r2SCAN+rVV10 predicts that LiCeBr5 (lithium cerium bromide) [#15] has an electron density of states mass of 50 m_e, an effective density of conduction states at 300 K of 8.8e+21 per cm³, a distance to the next conduction band of 0.00 eV, a hole mass of 4.3 m_e, a hole density of states mass of 7.0 m_e and an effective density of valence states at 300 K of 4.7e+20 per cm³. DFT-r2SCAN predicts that Li3CeSe3 (lithium cerium selenide) [#148] has an electron density of states mass of 31 m_e, an effective density of conduction states at 300 K of 4.3e+21 per cm³, a distance to the next conduction band of its spin of 0.00 eV, a hole density of states mass of 37 m_e, an effective density of valence states at 300 K of 5.6e+21 per cm³ and a distance to the next valence band of its spin of 1.50 eV.